Calculated properties

Formula & Space group & System & Functional & Remark & Result \\
\hline
trigonal Nb1 S1 Se1 & P$\bar{3}$m1 & - & LDA & doubtful & N(E) within ~0.4 eV of E$_{F}$ 0.713 states/eV per atom \\
orthorhombic Ge1 Ni1 Pd1 Si1 & Pmc2$_{1}$ & (010) facet, 18.2 Å thin film & PBE & - & specific surface energy 1.41 J/m2 \\